First-principles data

Calculations on TlBiSeTe (space group R3m) with PET-MAD-S 1.6 (machine-learned potential) yield an elastic constant C44 of 22.46 GPa. Calculations on a (001)-oriented film of ScS (≈8 Å thick, Sc → Sn substitution at the outermost Sc sites) with DFT-PBEsol yield a mean distance to the nearest neighbour of 2.642 Å, a height between the outermost atoms of 7.205 Å and a distance from a replaced site to the nearest atom of the rest of the film of 2.764 Å.